Task: estimate the r²SCAN result for cubic Laves phase Ir2Yb.
Answer: theoretical band gap with spin-orbit coupling 0.00 eV

Q: What does r²SCAN+rVV10 with HSE06 band edges give for F on O's site in VO(PO4) in P4/n (site 8g at 0.05 0.73 0.78) (remark: further charges may be stable)?
A: The transition level above valence band (+1/0) is 2.11 eV and the transition level below conduction band (+1/0) is 0.99 eV.

Q: What does r²SCAN give for CuNi(10-11) surface in P6_3/mmc (top layer Ni, then Cu and, on the other side, top layer Cu, then Ni)?
A: The mean surface energy is 2.04 J/m² and the mean tensile surface stress averaged over directions is 1.7 N/m.

Task: estimate the HSE06 result for Br(i) diffusion in TeZn (zinc-blende, charge state -1) (remark: this method missed its lab check).
Answer: migration barrier (in all three dimensions) 0.88 eV